Simulation summary

According to DFT (r2SCAN), Tl2MgMnO6 (space group R3) has a Curie Weiss temperature of -84 K. At the r2SCAN+U level, RaCrP2O7 (space group P-1) shows a Curie Weiss temperature of -3.5 K. At the r2SCAN+U level, β-Na2CuP2O7 shows a Curie Weiss temperature of -8.9 K. According to r2SCAN+U, CoZrF6 (space group R-3m) has a Curie Weiss temperature of -5.5 K. According to DFT (r2SCAN), ScVCu4Zn2 (space group P4/mmm) has a Curie Weiss temperature of -703 K. According to r2SCAN+rVV10, Au3F8 (space group P21/c) has a Curie Weiss temperature of 1.3 K. According to r2SCAN+rVV10, C30H30Gd2N2O16 (space group P-1) has a Curie Weiss temperature of 0.15 K. At the DFT (r2SCAN) level, Ag2V3TeS6 (space group Amm2) (remark: With all its spins parallel, the crystal lies 10 meV per spin above this order in r2SCAN, which is far less than in the model. So its spins don't follow the model, and none of these values can be relied on) shows a Curie Weiss temperature of -185 K.